DFT results

compound & space group & case & method & work function [eV] \\
\hline
A15 Ti₃Sb & - & (221)-oriented surface & r²SCAN & 3.7 \\
In₂Ga₃O₇ & R3̄m, no. 166 & (0001)-oriented surface & r²SCAN & 3.2 \\